Computed values

We ran r²SCAN+rVV10 on a neutral C atom on Si's site in clean Si(001)-2×1, strained by +3.0% in its plane (2.51 nm² cell) (remark: a bare dimer is flat rather than buckled in some state; on this stretched face a flat dimer may be lower) and found that its mean length of the C atom's bonds to the host (in the top atomic layer) is 1.87 Å, its mean length of the C atom's bonds to the host (in the second atomic layer) is 2.00 Å, its mean length of the C atom's bonds to the host (in the third atomic layer (between the dimer rows)) is 2.04 Å, its mean length of the C atom's bonds to the host (in the third atomic layer (under a dimer row)) is 1.98 Å, its mean length of the C atom's bonds to the host (in the fourth atomic layer (between the dimer rows)) is 2.05 Å and its mean length of the C atom's bonds to the host (in the fourth atomic layer (under a dimer row)) is 1.98 Å.